formula & system & method & remark & result \\
\hline
bare β-Ga2O3(010) & etch step HBr(g) → Br (on 2 Ga) + H (on 1 O) (HBr splitting its H-Br bond, starting over Ga and O), 1.37 nm² cell & r2SCAN+rVV10 & not checked against measurements; no saddle was found; the surface is metastable, as it has a lower form & activation barrier (from the start of the path) 0.00 eV \\
fluorinated wurtzite ZnO(10-10) with 11.9 F/nm² & ligand transfer F* + SiH2Cl2 → Cl* + SiH2FCl, which hands Cl to a top Zn atom (originally bonded to 4 F and 1 O), 1.34 nm² cell & rev-vdW-DF2//r2SCAN+rVV10 & r2SCAN+rVV10 missed its lab check on barriers; the surface is metastable, as it has a lower form & activation barrier (from the adsorbed state) 0.49 eV; transition-state energy (relative to the separated reactants) 0.10 eV; reverse barrier (from the adsorbed products) 1.45 eV; overall barrier (largest rise from any state to a later one, desorption included) 0.49 eV \\